Calculations on the [Zn(C₆H₅O₂)(H₂O)₄]⁺ cation in water (octahedral, singlet, ligand bound by 1 phenolic O and 1 phenolic OH, protonated at coordinated phenolic O; ligand, in any protonation state: catecholate) with B3LYP-D4/C-PCM with 12 explicit outer waters yield a mean bond length from Zn to the ligand's phenolic O of 2.062 Å, a mean bond length from Zn to the ligand's phenolic OH of 2.168 Å, an average Zn–OH₂ bond length of 2.145 Å, a n_HB donated to outer-shell waters of 8 and a number of H-bonds accepted from outer-shell waters of 4.